First-principles data

[DFT (r2SCAN)] CaF2 [Fm-3m, No. 225], Co at the Ca position (CoCa) (remark: this charge state isn't settled): distance between Co and its nearest neighbor F in the +2 charge state = 1.79 Å, distance of the Co atom from the lattice site, charge +2 = 0.45 Å, distance between Co and its nearest neighbor F in the +1 charge state = 1.90 Å, distance of the Co atom from the lattice site, charge +1 = 0.16 Å, distance between Co and its nearest neighbor F in the -1 charge state = 2.01 Å, distance of the Co atom from the lattice site, charge -1 = 0.90 Å